{"compound": "Rb3FeS3", "space_group": "Cmce", "method": "r²SCAN+rVV10 shifted to the HSE06 gap", "photon energy at which the direct absorption coefficient reaches 1 μm⁻¹ [eV]": 2.85, "computed absorption onset energy minus bandgap [eV]": 0.05, "photon energy at which the direct absorption coefficient reaches 10 μm⁻¹ [eV]": 3.18, "α_direct at λ = 589 nm [per μm]": 0.00, "ideal solar cell efficiency for a 0.5 μm thick absorber with direct absorption only [%]": 6.4}